Calculated properties

Q: What does rev-vdW-DF2 give for HF on the Ni/Si-terminated NiSi(010) surface (b < a < c setting) (remark: this method missed its lab check)?
A: The energy of adsorption (negative = exothermic) is -0.21 eV.

Task: estimate the LAK on r2SCAN geometries result for cubic SiC (3C, F-43m) with 3.7% of the carbon atoms replaced by gallium (1.8×10²¹ cm⁻³) (periodic array of neutral dopants, at the undoped r2SCAN lattice, no spin-orbit coupling) (remark: not checked against measurements; the valence band edge is ill-defined).
Answer: theoretical mean energy of the majority-spin Ga p level in the gap (above the valence band edge) 0.87 eV, theoretical bottom of the majority-spin Ga p level in the gap (above the valence band edge) -0.050 eV, theoretical top of the majority-spin Ga p level in the gap (above the valence band edge) 1.46 eV, fractional occupation of the in-gap Ga p level in the majority spin channel 99 % and share on Ga of the majority-spin Ga p level in the gap 31 %

Q: What does transition-state theory on r2SCAN+rVV10 give for tetrakis(dimethylamido)hafnium adsorbed on a full inhibitor layer of acetic acid (bound by AcOH + OH* → C2H3O2* + H2O; 5.7 per nm²), less one molecule per cell, on wurtzite CoO(0001) with 5.7 bridging OH per nm² (a model of native cobalt oxide) (1.40 nm² cell, gas at 10 Pa) (remark: not checked against measurements; with estimated vibrations)?
A: The log10 θ_mol,eq (fractional, non-reactive) at 250 °C is -8.1.

Q: What does r2SCAN+rVV10//rev-vdW-DF2 give for P-covered Rh(211) surface (atomic P adlayer) (1.07 nm² cell) (remark: the slab's lower magnetic state isn't used)?
A: The mean formation energy per adsorbate at 0.9 per nm², against PH3(g) and H2(g) is -3.16 eV, the mean formation energy per adsorbate at 3.7 per nm², against PH3(g) and H2(g) is -2.97 eV, the mean formation energy per adsorbate at 5.6 per nm², against PH3(g) and H2(g) is -2.75 eV, the mean formation energy per adsorbate at 7.5 per nm², against PH3(g) and H2(g) is -2.49 eV, the mean formation energy per adsorbate at 9.4 per nm², against PH3(g) and H2(g) is -2.19 eV and the mean formation energy per adsorbate at 11.2 per nm², against PH3(g) and H2(g) is -1.91 eV.